Computed values

r2SCAN predicts that gamma-CsPbI3 (space group Pnma) has a computed smallest direct gap of 2.921 eV.
PBEsol gives MoCo3Pt2Ni2 (space group P-4m2) (at 4 GPa) a D(E) averaged from about 0.2 eV below to about 0.2 eV above EF of 1.092 states/eV per atom, a near-EF spin polarization of -66.84 % and a largest on-site spin moment of 1.833 μB.
PBEsol predicts that PdPtBi2O8 (space group P2/m, No. 10) (+1% biaxial strain parallel to (100)) has a volume of 12.9 Å³/atom.
PBEsol gives Sn3SeTe2 (space group I4/mmm) a formation enthalpy of -0.32 eV atom⁻¹.
HSE06 predicts that Cu4NiAl5 (space group P4/mmm) has a compression modulus of 129 GPa.
PBEsol predicts that RbSbF4 (space group C2) (on the lattice of CsSbF4) has an effective mass of electrons of 1.56 m₀.
LAK predicts that Hf3NbCN3 (space group Amm2) has a D(E) averaged from about 0.2 eV below to about 0.2 eV above EF of 0.291 states/eV per atom.
HSE06 predicts that Sr2Ca2Sb2S (space group I4/mmm) has a volume of 33.0 Å³/atom.
GLLB-SC predicts that BeCdSe2 (space group I-42d, No. 122) has a harmonic mean of the directional hole effective masses of 0.519 m₀.
r2SCAN gives CsMg2Hg2As3 (space group Pmmm) a crystallographic density Dx of 6.111 g/cm3, an average nearest-neighbor distance ⟨dNN⟩ of 2.836 angstrom, a length of lattice vector a of 4.463 angstrom, a cell parameter along the b axis of 4.485 angstrom, a c of 10.96 angstrom and an average Hg-site bond length (4 nearest neighbors) of 2.765 angstrom.
HSE06 gives molybdenum diarsenide (MoAs2) (space group C2/m, No. 12) (+1% biaxial strain parallel to (010)) a computed bandgap energy of 0.00 eV. Experimentally, unstrained MoAs2 (C2/m) has a band gap of 0 eV (a metal, no gap).
PBEsol+DMFT gives cubic perovskite potassium manganese trichloride (2 GPa) a largest local d moment surviving at long times in the paramagnet of 4.834 μB and a largest equal-time local magnetic moment of any d shell of 4.850 μB.